Computed values

We ran DFT-r2SCAN on tetragonal La₂Rh₅Ga₂Sn (P4/mbm, #127) and found that its plasma frequency is 3.18 eV, its rms Fermi velocity is 4.91 ×10⁵ m/s, its resistivity times mean free path is 25.6 ×10⁻¹⁶ Ω m², its lowest plasma frequency is 2.30 eV, its highest plasma frequency is 4.43 eV and its resistivity times mean free path along best axis is 13.7 ×10⁻¹⁶ Ω m².